First-principles data

Crystal, Symmetry, Functional, Heat of formation [eV/atom]
β-Cu2HgI4, I-42m, r2SCAN+rVV10, -0.25